Computed values

r2SCAN meta-GGA predicts that Co at an interstitial site in 4H-carborundum has a d_NN(Co–C) at q = +3 of 2.10 Å, a d_NN(Co–C) at q = +2 of 2.10 Å, a d_NN(Co–C) at q = +1 of 2.11 Å and a d_NN(Co–C) at q = -1 of 2.00 Å.